Computed values

low-cristobalite SiO$_2$ (101) facet terminated by single silanols at 4.9/nm², surface Si atom (bonded to 3 O, and to O of the adsorbate; 1.4 Å below the adsorbate-free surface's top heavy atom) beside the adsorbed product of the step OH* + MeSO3H → O3SMe* + H2O, coverage 0.61 per nm² by r2SCAN+rVV10 (remark: the product may have lower forms) → interatomic distance between bonded Si and O atoms 1.60 Å, d(Si–O_ads) 1.66 Å
reaction RuF(CO)$_3$(g) + e⁻ → Ru(CO)$_3$⁺(g) + F(g) + 2e⁻ by PBE0-D3(BJ)//ωB97X-D3(BJ) (remark: not checked against measurements) → thermochemical threshold at 0 K 11.60 eV
Gd-doped wurtzite AlN with Gd on 33.3% of cation sites, (0001) film at -3% biaxial strain, one quasi-random Al32Gd16N48 cell, uniform polarization reversal through the layered hexagonal structure by DFT-PBEsol (remark: not checked against measurements) → transition-state energy for polarization switching, relative to the initial polar state 457.4 meV per formula unit, relative energy of the reversed state (initial state = 0, dopants not redistributed) 6.3 meV per formula unit
Mn-doped polar orthorhombic Hf$_{0.5}$Zr$_{0.5}$O$_2$ (Pca2₁) with Mn on 9.38% of cation sites and charge-compensating vacancies on 4.69% of O sites, stress-free, one quasi-random Zr15Hf14Mn3O61 cell by r2SCAN+rVV10 → volumetric mass density 7.781 g/cm³, effective polar vibrational mode frequency 287 1/cm
amorphous mixed oxide of indium, gallium and zinc in the atomic proportions 3:1:1, Ga atom (bonded to 5 O; 3.70 Å from the defect) at an O vacancy holding one H (charge +1; as H on metal; the missing O was bonded to 1 In and 3 Zn; nearest metals Zn at 2.0 Å, Zn at 2.1 Å, Zn at 2.4 Å, In at 2.5 Å and In at 3.0 Å) by DFT-r2SCAN (remark: such values missed their lab check; a learned potential made the glass) → ⁷¹Ga quadrupolar coupling constant C_Q 14.9 MHz, η$_Q$ 0.59
amorphous mixed oxide of indium, gallium and zinc in the atomic proportions 1:3:6, O atom (bonded to 2 Ga and 2 Zn; 3.84 Å from the defect) at interstitial H (charge +1; as a hydroxyl; nearest metals Zn at 2.4 Å, Zn at 2.5 Å, Zn at 2.5 Å, Zn at 2.6 Å and Ga at 2.8 Å) by LAK on r2SCAN geometries (remark: such values missed their lab check; a learned potential made the glass) → nuclear quadrupole coupling constant C_Q of ¹⁷O -2.04 MHz
bare a-HfO$_2$, inhibitor layer of aniline (bound by aniline → C6H6N* + H*), 1.19 nm² cell by ωB97M-V//r2SCAN+rVV10 (remark: r2SCAN+rVV10 missed its lab check on layers' densities and losses; one patch of a glass that a learned potential made) → mean reaction energy of the molecules added between 0 and 0.8 per nm² -2.12 eV, mean reaction energy of the molecules added between 0.8 and 1.7 per nm² -2.25 eV, mean reaction energy of the molecules added between 1.7 and 2.5 per nm² -1.03 eV
gaseous [GaH3]2, name: gallium trihydride dimer by ωB97M-V without VV10//ωB97X-D3(BJ) (remark: not checked against measurements) → mean static electronic polarizability volume α′ 9.72 Å^3